Computed values

| Formula | Space group | Functional | Remark | Formation energy [eV per atom] |
|---|---|---|---|---|
| magnesium scandium lead oxide (MgSc2PbO6) | Imm2, no. 44 | r2SCAN | - | -2.71 |
| cadmium indium aluminum oxide (CdInAlO4) | R3m, no. 160 | PBEsol+D3 | doubtful: it includes the strain energy of another functional's geometry | -2.14 |